| Formula | Symmetry | Case | Method | Remark | Surface energy [J/m²] |
|---|---|---|---|---|---|
| WC-type tantalum(III) nitride (11-20) surface | - | slab thickness = 7.4 Å | DFT-r2SCAN | - | 3.46 |
| L10 FePd | P4/mmm | (110) surface, 9.4 Å film | DFT-r2SCAN | doubtful: it includes the strain energy of another functional's geometry | 1.93 |